{"compound": "Al-substituted TiO2 in the brookite phase (2 Al replacing Ti, 1 O vacancy, 8-f.u. cell)", "system": "lowest arrangement found, stress-free", "method": "r²SCAN+rVV10", "remark": "this method missed its lab check; a lower form of the rutile cell exists; a lower form of the brookite cell exists; these methods wrongly put other TiO2 phases below rutile; the brookite cell's phonons weren't tested", "energy difference ΔE relative to the rutile structure [meV per formula unit]": -20.8}
{"compound": "amorphous In-Zn oxide (In:Zn = 2:1)", "system": "O atom (bonded to 2 In and 1 Zn at 1.88 to 2.20 Å), defect-free, quenched sample 1", "method": "HSE06 on r²SCAN geometries", "remark": "such values missed their lab check; a learned potential made the glass", "¹⁷O quadrupolar coupling constant C_Q [MHz]": 5.27}
{"compound": "neutral aqueous hydrolysis of the Si-O bond in the HSQ model cluster SiH3-OSiH3", "system": "3 further explicit waters, in pure water, associative path", "method": "r²SCAN-D4/SMD//B3LYP-D4", "remark": "this method missed its lab check", "Gibbs free energy of activation ΔG‡ at 25 °C for the greatest climb from the reactants or any previously reached minimum [kJ mol⁻¹]": 73.2, "log10 of the per-bond transition state theory rate in s⁻¹ at 25 °C in pure H2O": 0.0}
{"compound": "adsorbed SiO on Si-terminated CoSi2(111)", "method": "RPBE//rev-vdW-DF2", "remark": "the same calculation in rev-vdW-DF2 missed its lab check on binding energies", "adsorption Gibbs free energy ΔG_ads(T, p) at T = 200 °C and p = 10 Pa, harmonic approximation [eV]": -0.68, "adsorption Gibbs free energy ΔG_ads(T, p) at T = 300 °C and p = 10 Pa, harmonic approximation [eV]": -0.43, "adsorption Gibbs free energy ΔG_ads(T, p) at T = 400 °C and p = 10 Pa, harmonic approximation [eV]": -0.18}